palladium selenite (PdSeO3) (P21/m) by r2SCAN+rVV10 (remark: without LO-TO splitting) -> highest zone-center phonon frequency 780 cm-1
ZnNi2O3(O2) (C2/m) by r2SCAN+U (remark: has imaginary modes; without LO-TO splitting) -> highest zone-center phonon frequency 1171 cm-1
NiGeO3 (R-3) by r2SCAN+U (remark: without LO-TO splitting) -> highest zone-center phonon frequency 707 cm-1
Cs2SrCd2Te4 (C2/m) by r2SCAN+rVV10 (remark: without LO-TO splitting) -> highest zone-center phonon frequency 163 cm-1
BaHfGe2O7 (C2) by DFT-r2SCAN (remark: without LO-TO splitting) -> highest zone-center phonon frequency 872 cm-1
MnGeSe4 (P2/m) by r2SCAN+rVV10 (remark: without LO-TO splitting) -> highest zone-center phonon frequency 297 cm-1
BaSbBr (P21/m) by r2SCAN+rVV10 (remark: without LO-TO splitting) -> highest zone-center phonon frequency 146 cm-1
LiMg2RuH7 (P63/mmc) by DFT-r2SCAN (remark: has imaginary modes; without LO-TO splitting) -> highest zone-center phonon frequency 1973 cm-1